Calculated properties

α-quartz SiO₂(10-10) (7.6 vicinal silanols nm⁻²), band of the bend of OH bonded to Si (6 modes per cell) at the reacting site before the step O-H* + HfCl4 → O-HfCl3* + HCl, computational cell 1.3 nm² in area / r2SCAN+rVV10 (remark: not checked against measurements) / infrared intensity (per cell, field normal to the surface) 170 km/mol
H–Si(100)(2×1) with one Si–H bond per dimer atom, band of the bend of CH bonded to two C (the 7th highest in wavenumber of 9 such; one mode per cell) at the reacting site after the step Si-H* + SiPh(OMe)3 → Si-SiPh(OMe)2* + MeOH, computational cell 1.2 nm² in area / DFT (PBEsol) (remark: not checked against measurements; the product may have lower forms) / infrared intensity (per cell, field normal to the surface) 0.0 km/mol